First-principles data

With GGA-PBEsol, we obtain for Si self-diffusion along the Σ19 (331)[1-10] symmetric tilt grain boundary in diamond-cubic Si (q = 0) (remark: not checked against measurements; not relaxed in its magnetic state) a Si vacancy formation energy of 2.59 eV.